Crystal, System, Theory, Remark, ²⁵Mg NQCC [MHz], Voronoi spin population of the atom [electrons]
periclase (MgO), "magnesium vacancy defect paired with a hydrogen interstitial, charge +1, spin 1, about Cs symmetry, nucleus: Mg with 6 O at 2.00 to 2.23 Å, 4.81 Å from the atom with the most spin", r2SCAN on HSE06 geometries, "HSE06, which gave the structure, may spread the hole too far", 2.99, 0.004